Cd5Mg2Te7 in R3m, rhombohedral, under biaxial strain of +0.75% in the (0001) plane
functional: HSE06
V/N: 35.2 Å³/atom

AlInCaSe4 in I-4, tetragonal
functional: SevenNet-0 (machine-learned potential)
remark: doubtful: it relaxed to a cell whose proportions differ from the given one's by over 8%
ΔEf: -1.04 eV atom⁻¹

In3GaAl2Sb6 in Cm, Cm order with 50% unlike pairs
functional: HSE06
mass per unit volume: 5.185 g/cc
average nearest-neighbour interatomic distance: 2.719 angstrom
unit-cell edge length a: 15.57 angstrom
lattice parameter b: 8.968 angstrom
lattice parameter c: 13.45 angstrom
cell angle beta (conventional cell): 125.2 degrees

C7H3F2N in P21/m, at 4 GPa
functional: HSE06+D3(BJ)
lowest optical-branch frequency at the BZ center (negative for an imaginary mode): 45.69 1/cm